First-principles data

We ran r2SCAN on an O atom (bonded to 1 In and 2 Ga; 3.17 Å from the defect) at an O vacancy holding one H (charge +1; as H on metal; the missing O was bonded to 3 In and 1 Ga; nearest metals In at 1.9 Å, In at 2.1 Å, Ga at 2.4 Å, In at 2.4 Å and Ga at 3.3 Å) in amorphous InGaZnO4 (remark: not checked against measurements; a learned potential made the glass; includes a lasting rearrangement of the glass; without the cell's charged background, about 0.2 eV higher per unit of positive charge; with the core hole its sign may differ) and found that its initial-state ΔBE(O 1s) vs. the O mean in the defect-free film is 0.22 eV and its O 1s binding energy shift in the initial-state approximation, relative to the same atom without the defect is -0.02 eV.

We ran r2SCAN on an O atom (bonded to 2 In and 2 Zn; 3.05 Å from the defect) at an O vacancy (charge +2; the missing O was bonded to 1 In, 1 Ga and 1 Zn; nearest metals In at 2.2 Å, Zn at 2.3 Å, Ga at 2.8 Å, Zn at 3.1 Å and Zn at 3.4 Å) in a-In–Ga–Zn–O with cation ratio In:Ga:Zn = 1:1:4 (remark: not checked against measurements; a learned potential made the glass; without the cell's charged background, about 0.2 eV higher per unit of positive charge; with the core hole its sign may differ) and found that its initial-state ΔBE(O 1s) vs. the O mean in the defect-free film is 0.61 eV and its O 1s binding energy shift in the initial-state approximation, relative to the same atom without the defect is 0.29 eV.

When an O atom (bonded to 2 In and 1 Zn; 3.56 Å from the defect) at an O vacancy holding two H (charge +2; as one H on metal and a hydroxyl; the missing O was bonded to 2 In and 2 Zn; nearest metals In at 2.2 Å, In at 2.6 Å, Zn at 2.7 Å, Zn at 3.0 Å and In at 3.8 Å) in a-In–Ga–Zn–O with cation ratio In:Ga:Zn = 2:1:2 is calculated with r2SCAN (remark: not checked against measurements; a learned potential made the glass; the structure isn't a minimum in HSE06; without the cell's charged background, about 0.2 eV higher per unit of positive charge; with the core hole its sign may differ), the initial-state ΔBE(O 1s) vs. the O mean in the defect-free film is -0.08 eV and the O 1s binding energy shift in the initial-state approximation, relative to the same atom without the defect is 0.09 eV.

We ran r2SCAN on an O atom (bonded to 4 In; 3.02 Å from the defect) at interstitial H (charge -1; as a hydroxyl; nearest metals In at 2.4 Å, In at 2.5 Å, In at 2.5 Å, In at 2.6 Å and In at 3.1 Å) in a-In–Ga–Zn–O with cation ratio In:Ga:Zn = 10:1:1 (remark: not checked against measurements; a learned potential made the glass; it may ionize in a larger cell; metals trap two of the electrons, and in HSE06 such forms are almost never as stable as charge +1; includes a lasting rearrangement of the glass; without the cell's charged background, about 0.2 eV higher per unit of positive charge; with the core hole its sign may differ) and found that its initial-state ΔBE(O 1s) vs. the O mean in the defect-free film is 0.14 eV and its O 1s binding energy shift in the initial-state approximation, relative to the same atom without the defect is 0.00 eV.

We ran r2SCAN on an O atom (bonded to 1 In and 2 Ga; 3.56 Å from the defect) at an O vacancy holding one H (charge -1; as H on metal; the missing O was bonded to 2 In and 1 Zn; nearest metals In at 2.0 Å, Zn at 2.3 Å, In at 2.5 Å, Ga at 2.8 Å and Ga at 3.4 Å) in amorphous In-Ga-Zn oxide (In:Ga:Zn = 3:2:1) (remark: not checked against measurements; a learned potential made the glass; it may ionize in a larger cell; metals trap two of the electrons, and in HSE06 such forms are almost never as stable as charge +1; without the cell's charged background, about 0.2 eV higher per unit of positive charge; with the core hole its sign may differ) and found that its initial-state ΔBE(O 1s) vs. the O mean in the defect-free film is -0.43 eV and its O 1s binding energy shift in the initial-state approximation, relative to the same atom without the defect is 0.05 eV.

We ran r2SCAN on an O atom (bonded to 2 Ga and 1 Zn; to 3 Ga and 1 Zn without the defect; 2.49 Å from the defect) at an O vacancy holding one H (charge +1; as H on metal; the missing O was bonded to 1 In, 2 Ga and 1 Zn; nearest metals Ga at 1.8 Å, Ga at 2.1 Å, In at 2.2 Å, Zn at 2.4 Å and Zn at 3.6 Å) in a-In–Ga–Zn–O with cation ratio In:Ga:Zn = 1:2:1 (remark: not checked against measurements; a learned potential made the glass; without the cell's charged background, about 0.2 eV higher per unit of positive charge; with the core hole its sign may differ) and found that its initial-state ΔBE(O 1s) vs. the O mean in the defect-free film is 0.00 eV and its O 1s binding energy shift in the initial-state approximation, relative to the same atom without the defect is 0.22 eV.

We ran r2SCAN on an O atom (bonded to 2 In and 2 Zn; 2.55 Å from the defect) at an O vacancy holding one H (charge -1; as H on metal; the missing O was bonded to 3 In and 1 Zn; nearest metals Zn at 1.7 Å, In at 2.1 Å, In at 2.4 Å, In at 2.5 Å and In at 3.5 Å) in a-In–Ga–Zn–O with cation ratio In:Ga:Zn = 3:1:2 (remark: not checked against measurements; a learned potential made the glass; it may ionize in a larger cell; metals trap two of the electrons, and in HSE06 such forms are almost never as stable as charge +1; without the cell's charged background, about 0.2 eV higher per unit of positive charge; with the core hole its sign may differ) and found that its initial-state ΔBE(O 1s) vs. the O mean in the defect-free film is 0.36 eV and its O 1s binding energy shift in the initial-state approximation, relative to the same atom without the defect is 0.26 eV.

We ran r2SCAN on an O atom (neighbours Zn at 2.04 Å (which has 4 O), In at 2.11 Å (5 O), In at 2.19 Å (5 O), In at 2.33 Å (6 O)) in indium zinc oxide (amorphous, 1 In per 2 Zn) (pristine structure from quench run 2) (remark: not checked against measurements; a learned potential made the glass) and found that its initial-state ΔBE(O 1s) vs. the O mean in the defect-free film is 0.11 eV.

When an O atom (bonded to 1 In and 3 Zn; 3.61 Å from the defect) at interstitial H (charge -1; as a hydroxyl; nearest metals Zn at 2.5 Å, Zn at 2.6 Å, Zn at 2.7 Å, In at 2.8 Å and Zn at 3.0 Å) in indium zinc oxide (amorphous, 1 In per 1 Zn) is calculated with r2SCAN (remark: not checked against measurements; a learned potential made the glass; it may ionize in a larger cell; metals trap two of the electrons, and in HSE06 such forms are almost never as stable as charge +1; includes a lasting rearrangement of the glass; without the cell's charged background, about 0.2 eV higher per unit of positive charge; with the core hole its sign may differ), the initial-state ΔBE(O 1s) vs. the O mean in the defect-free film is -0.08 eV and the O 1s binding energy shift in the initial-state approximation, relative to the same atom without the defect is -0.05 eV.

We ran r2SCAN on an O atom (bonded to 3 In and 1 Zn; 2.82 Å from the defect) at an O vacancy holding one H (charge -1; as H on metal; the missing O was bonded to 1 In and 2 Ga; nearest metals Zn at 1.7 Å, In at 1.8 Å, In at 2.3 Å, In at 2.4 Å and Ga at 3.5 Å) in a-In–Ga–Zn–O with cation ratio In:Ga:Zn = 4:1:1 (remark: not checked against measurements; a learned potential made the glass; metals trap two of the electrons, and in HSE06 such forms are almost never as stable as charge +1; without the cell's charged background, about 0.2 eV higher per unit of positive charge; with the core hole its sign may differ) and found that its initial-state ΔBE(O 1s) vs. the O mean in the defect-free film is 0.20 eV and its O 1s binding energy shift in the initial-state approximation, relative to the same atom without the defect is 0.17 eV.

We ran r2SCAN on an O atom (bonded to 3 In and 1 Ga; 2.59 Å from the defect) at an O vacancy holding one H (charge -1; as H on metal; the missing O was bonded to 3 In and 1 Ga; nearest metals Ga at 1.4 Å, In at 2.0 Å, In at 2.5 Å, In at 3.6 Å and Ga at 3.9 Å) in a-In–Ga–Zn–O with cation ratio In:Ga:Zn = 3:1:1 (remark: not checked against measurements; a learned potential made the glass; metals trap two of the electrons, and in HSE06 such forms are almost never as stable as charge +1; without the cell's charged background, about 0.2 eV higher per unit of positive charge; with the core hole its sign may differ) and found that its initial-state ΔBE(O 1s) vs. the O mean in the defect-free film is 0.78 eV and its O 1s binding energy shift in the initial-state approximation, relative to the same atom without the defect is -0.01 eV.

We ran r2SCAN on an O atom (bonded to 1 In and 2 Ga; 3.67 Å from the defect) at interstitial H (charge -1; as a hydroxyl; nearest metals Zn at 2.2 Å, Ga at 2.5 Å, Ga at 2.7 Å, In at 2.8 Å and Ga at 3.0 Å) in a-In–Ga–Zn–O with cation ratio In:Ga:Zn = 1:3:2 (remark: not checked against measurements; a learned potential made the glass; it may ionize in a larger cell; metals trap two of the electrons, and in HSE06 such forms are almost never as stable as charge +1; includes a lasting rearrangement of the glass; without the cell's charged background, about 0.2 eV higher per unit of positive charge; with the core hole its sign may differ) and found that its initial-state ΔBE(O 1s) vs. the O mean in the defect-free film is -0.26 eV and its O 1s binding energy shift in the initial-state approximation, relative to the same atom without the defect is -0.50 eV.

When an O atom (bonded to 3 In; 3.03 Å from the defect) at an O vacancy holding one H (charge +1; as H on metal; the missing O was bonded to 3 In and 1 Zn; nearest metals In at 2.0 Å, In at 2.4 Å, In at 2.5 Å, Zn at 2.9 Å and In at 3.4 Å) in a-In–Ga–Zn–O with cation ratio In:Ga:Zn = 5:1:3 is calculated with r2SCAN (remark: not checked against measurements; a learned potential made the glass; the structure isn't a minimum in HSE06; without the cell's charged background, about 0.2 eV higher per unit of positive charge; with the core hole its sign may differ), the initial-state ΔBE(O 1s) vs. the O mean in the defect-free film is -0.93 eV and the O 1s binding energy shift in the initial-state approximation, relative to the same atom without the defect is -0.08 eV.

When an O atom (neighbours Ga at 1.90 Å (which has 3 O), Zn at 2.00 Å (4 O), Zn at 2.00 Å (4 O), Zn at 2.03 Å (4 O); 2.86 Å from the defect) at an O vacancy holding one H (charge -1; as H on metal; the missing O was bonded to 1 Ga and 2 Zn; nearest metals Zn at 1.8 Å, Zn at 2.1 Å, Zn at 2.7 Å, Zn at 2.7 Å and Ga at 2.9 Å) in gallium zinc oxide (amorphous, 1 Ga per 5 Zn) is calculated with r2SCAN (remark: not checked against measurements; a learned potential made the glass; metals trap two of the electrons, and in HSE06 such forms are almost never as stable as charge +1; without the cell's charged background, about 0.2 eV higher per unit of positive charge; with the core hole its sign may differ), the initial-state ΔBE(O 1s) vs. the O mean in the defect-free film is 0.04 eV and the O 1s binding energy shift in the initial-state approximation, relative to the same atom without the defect is -0.53 eV.

When an O atom (neighbours Ga at 1.86 Å (which has 4 O), Zn at 1.92 Å (4 O), Zn at 2.05 Å (5 O); 2.64 Å from the defect) at an O vacancy holding one H (charge -1; as H on metal; the missing O was bonded to 1 In, 1 Ga and 1 Zn; nearest metals Zn at 1.8 Å, In at 1.8 Å, In at 2.8 Å, In at 2.9 Å and Ga at 3.1 Å) in a-In–Ga–Zn–O with cation ratio In:Ga:Zn = 4:2:3 is calculated with r2SCAN (remark: not checked against measurements; a learned potential made the glass; metals trap two of the electrons, and in HSE06 such forms are almost never as stable as charge +1; without the cell's charged background, about 0.2 eV higher per unit of positive charge; with the core hole its sign may differ), the initial-state ΔBE(O 1s) vs. the O mean in the defect-free film is -0.42 eV and the O 1s binding energy shift in the initial-state approximation, relative to the same atom without the defect is -0.66 eV.

We ran r2SCAN on an O atom (bonded to 1 Ga and 3 Zn; to 2 Ga and 1 Zn without the defect; 2.66 Å from the defect) at an O vacancy (charge +2; the missing O was bonded to 2 Ga and 2 Zn; nearest metals Zn at 1.6 Å, Zn at 2.1 Å, Ga at 2.4 Å, Ga at 2.9 Å and Zn at 3.1 Å) in gallium zinc oxide (amorphous, 1 Ga per 2 Zn) (remark: not checked against measurements; a learned potential made the glass; includes a lasting rearrangement of the glass; without the cell's charged background, about 0.2 eV higher per unit of positive charge; with the core hole its sign may differ) and found that its initial-state ΔBE(O 1s) vs. the O mean in the defect-free film is 0.69 eV and its O 1s binding energy shift in the initial-state approximation, relative to the same atom without the defect is 0.39 eV.

We ran r2SCAN on an O atom (bonded to 1 Ga and 2 Zn; 2.87 Å from the defect) at an O vacancy holding one H (charge -1; as H on metal; the missing O was bonded to 3 In and 1 Zn; nearest metals Zn at 1.9 Å, In at 2.2 Å, In at 2.2 Å, In at 2.8 Å and Zn at 3.5 Å) in amorphous In-Ga-Zn oxide (In:Ga:Zn = 2:1:1) (remark: not checked against measurements; a learned potential made the glass; it may ionize in a larger cell; metals trap two of the electrons, and in HSE06 such forms are almost never as stable as charge +1; without the cell's charged background, about 0.2 eV higher per unit of positive charge; with the core hole its sign may differ) and found that its initial-state ΔBE(O 1s) vs. the O mean in the defect-free film is -0.23 eV and its O 1s binding energy shift in the initial-state approximation, relative to the same atom without the defect is 0.00 eV.

We ran r2SCAN on an O atom (bonded to 3 In and 1 Zn; to 3 In and 2 Zn without the defect; 3.16 Å from the defect) at an O vacancy (charge 0; the missing O was bonded to 1 In and 2 Zn; nearest metals In at 1.2 Å, Zn at 2.3 Å, Zn at 2.4 Å, In at 3.0 Å and Zn at 3.1 Å) in a-In–Ga–Zn–O with cation ratio In:Ga:Zn = 2:1:3 (remark: not checked against measurements; a learned potential made the glass; includes a lasting rearrangement of the glass; with the core hole its sign may differ) and found that its initial-state ΔBE(O 1s) vs. the O mean in the defect-free film is 0.18 eV and its O 1s binding energy shift in the initial-state approximation, relative to the same atom without the defect is -0.20 eV.

When an O atom (bonded to 1 In and 2 Zn; 3.86 Å from the defect) at an O vacancy holding two H (charge 0; as two H on metals; the missing O was bonded to 3 In; nearest metals In at 2.0 Å, In at 2.4 Å, In at 2.5 Å, In at 2.6 Å and In at 3.1 Å) in a-In–Ga–Zn–O with cation ratio In:Ga:Zn = 5:1:6 is calculated with r2SCAN (remark: not checked against measurements; a learned potential made the glass; includes a lasting rearrangement of the glass; with the core hole its sign may differ), the initial-state ΔBE(O 1s) vs. the O mean in the defect-free film is -0.30 eV and the O 1s binding energy shift in the initial-state approximation, relative to the same atom without the defect is 0.09 eV.

We ran r2SCAN on an O atom (bonded to 3 In; 2.68 Å from the defect) at an O vacancy holding one H (charge +1; as H on metal; the missing O was bonded to 4 In; nearest metals In at 2.2 Å, In at 2.3 Å, In at 2.4 Å, In at 2.5 Å and In at 3.7 Å) in amorphous In-Ga oxide (In:Ga = 1:1) (remark: not checked against measurements; a learned potential made the glass; without the cell's charged background, about 0.2 eV higher per unit of positive charge; with the core hole its sign may differ) and found that its initial-state ΔBE(O 1s) vs. the O mean in the defect-free film is -0.34 eV and its O 1s binding energy shift in the initial-state approximation, relative to the same atom without the defect is 0.03 eV.

When an O atom (bonded to 1 In and 2 Ga; 3.42 Å from the defect) at interstitial H (charge +1; as a hydroxyl; nearest metals Ga at 2.4 Å, In at 2.5 Å, Ga at 2.6 Å, In at 2.7 Å and Ga at 2.8 Å) in amorphous In-Ga oxide (In:Ga = 1:2) is calculated with r2SCAN (remark: not checked against measurements; a learned potential made the glass; without the cell's charged background, about 0.2 eV higher per unit of positive charge; with the core hole its sign may differ), the initial-state ΔBE(O 1s) vs. the O mean in the defect-free film is -0.10 eV and the O 1s binding energy shift in the initial-state approximation, relative to the same atom without the defect is 0.06 eV.

When an O atom (neighbours Ga at 1.86 Å (which has 4 O), Zn at 2.06 Å (4 O), In at 2.12 Å (6 O), In at 2.23 Å (6 O)) in amorphous In-Ga-Zn oxide (In:Ga:Zn = 1:1:2) (defect-free, quenched sample 5) is calculated with r2SCAN (remark: not checked against measurements; a learned potential made the glass), the initial-state ΔBE(O 1s) vs. the O mean in the defect-free film is 0.44 eV.

We ran r2SCAN on an O atom (bonded to 1 In, 1 Ga and 2 Zn; 2.65 Å from the defect) at an O vacancy holding one H (charge -1; as H on metal; the missing O was bonded to 1 In and 2 Ga; nearest metals Ga at 1.5 Å, In at 1.6 Å, Ga at 2.3 Å, Ga at 3.3 Å and Zn at 3.6 Å) in amorphous In-Ga-Zn oxide (In:Ga:Zn = 1:4:1) (remark: not checked against measurements; a learned potential made the glass; metals trap two of the electrons, and in HSE06 such forms are almost never as stable as charge +1; without the cell's charged background, about 0.2 eV higher per unit of positive charge; with the core hole its sign may differ) and found that its initial-state ΔBE(O 1s) vs. the O mean in the defect-free film is -0.20 eV and its O 1s binding energy shift in the initial-state approximation, relative to the same atom without the defect is -0.28 eV.

When an O atom (bonded to 1 In and 3 Zn; 3.73 Å from the defect) at interstitial H (charge -1; as a hydroxyl; nearest metals Zn at 2.3 Å, Zn at 2.5 Å, In at 2.7 Å, In at 2.9 Å and In at 2.9 Å) in indium zinc oxide (amorphous, 2 In per 1 Zn) is calculated with r2SCAN (remark: not checked against measurements; a learned potential made the glass; it may ionize in a larger cell; metals trap two of the electrons, and in HSE06 such forms are almost never as stable as charge +1; includes a lasting rearrangement of the glass; without the cell's charged background, about 0.2 eV higher per unit of positive charge; with the core hole its sign may differ), the initial-state ΔBE(O 1s) vs. the O mean in the defect-free film is 0.02 eV and the O 1s binding energy shift in the initial-state approximation, relative to the same atom without the defect is 0.25 eV.